First-principles data

Task: estimate the DFT-HSE06 result for LaAuO₂ (R3̄m) (pressure: 4 GPa).
Answer: theoretical Eg^dir 3.751 eV

Task: estimate the DFT-HSE06 result for ordered Mg₀.₇₅Zn₀.₂₅Se (R3̄m).
Answer: theoretical Eg^dir 2.188 eV

Task: estimate the DFT-r2SCAN result for BaSrPb (F4̄3m).
Answer: theoretical Eg^dir 0.507 eV

Q: What does HISS give for Na₆S₂Se (I4/mmm)?
A: The theoretical Eg^dir is 3.698 eV.